Computed values

With r²SCAN, we obtain for a complex of Hf-site Ti and a Si vacancy defect in hafnium orthosilicate [No. 141] (remark: Ti_Hf–v_Si can rearrange into a lower defect) a transition level above valence band (-1/-3) of 1.95 eV.
With r²SCAN+rVV10 with HSE06 band edges, we obtain for As vacancy in AgAl3As2Te2 [P-4m2] (remark: further charges may be stable) a transition level above valence band (+1/-1) of 0.42 eV and a transition level below conduction band (+1/-1) of 1.11 eV.
Calculations on Co on Nd's site in KNdS2 [R-3m] with DD-RSH-CAM (remark: further charges may be stable; 4f levels left out) yield a transition level above valence band (+4/+2) of 0.89 eV, a transition level below conduction band (+4/+2) of 2.98 eV, a transition level above valence band (+2/-1) of 1.01 eV and a transition level below conduction band (+2/-1) of 2.86 eV.
Calculations on H in an interstitial position in Al₂Ge₂O₇ [No. 15] with HSE yield a transition level above valence band (+1/-1) of 4.53 eV and a transition level below conduction band (+1/-1) of 1.09 eV.
Calculations on a Si vacancy defect in BeSiAsP [No. 9] with r²SCAN with HSE06 band edges (remark: further charges may be stable) yield a transition level above valence band (+2/+1) of 0.22 eV, a transition level below conduction band (+2/+1) of 1.49 eV, a transition level above valence band (+1/0) of 0.67 eV, a transition level below conduction band (+1/0) of 1.04 eV, a transition level above valence band (0/-2) of 1.59 eV and a transition level below conduction band (0/-2) of 0.12 eV.
With r²SCAN with HSE06 band edges, we obtain for S-site N in CuZn₂AlS₄ [No. 121] (remark: further charges may be stable) a transition level above valence band (0/-1) of 0.82 eV and a transition level below conduction band (0/-1) of 2.27 eV.
With r²SCAN+rVV10 with HSE06 band edges, we obtain for Bi-site Pb in BiSb₇Te₁₂ [No. 12] a transition level above valence band (0/-1) of 0.00 eV and a transition level below conduction band (0/-1) of 0.48 eV.
With DD-RSH-CAM, we obtain for an O vacancy defect in cubic double perovskite strontium aluminum niobate a transition level above valence band (+2/+1) of 4.00 eV, a transition level below conduction band (+2/+1) of 1.73 eV, a transition level above valence band (+1/0) of 4.71 eV, a transition level below conduction band (+1/0) of 1.01 eV, a transition level above valence band (0/-1) of 4.76 eV and a transition level below conduction band (0/-1) of 0.97 eV.
With r²SCAN with HSE06 band edges, we obtain for Ga-site Mg in monocalcium gallate [No. 33] (on the 4a site, fractional coordinates 0.15, 0.24, 0.35) a transition level above valence band (+2/0) of 0.73 eV, a transition level below conduction band (+2/0) of 4.14 eV, a transition level above valence band (0/-1) of 1.36 eV and a transition level below conduction band (0/-1) of 3.51 eV.
With r²SCAN with HSE06 band edges, we obtain for the O self-interstitial in γ-BiBO [No. 14] (remark: further charges may be stable) a transition level above valence band (+1/0) of 0.98 eV, a transition level below conduction band (+1/0) of 3.95 eV, a transition level above valence band (0/-2) of 2.92 eV and a transition level below conduction band (0/-2) of 2.02 eV.
With r²SCAN+rVV10 with HSE06 band edges, we obtain for a Sc vacancy defect in ScSiTe₃ [No. 162] (remark: further charges may be stable) a transition level above valence band (-2/-3) of 1.21 eV and a transition level below conduction band (-2/-3) of 0.03 eV.
Calculations on P on Se's site in BiSe2 [C2/m] (site 4i at 0.39 0 0.93) with DD-RSH-CAM yield a transition level above valence band (+3/-1) of 0.55 eV and a transition level below conduction band (+3/-1) of 0.51 eV.